Calculated properties

formula  symmetry  case  theory  ordering energy by a learned potential's cluster expansion [meV per atom]
SnZrO4  #65  pair: Sn Zr  PET-MAD, in a cluster expansion on structures that the potential relaxed and DFT didn't  4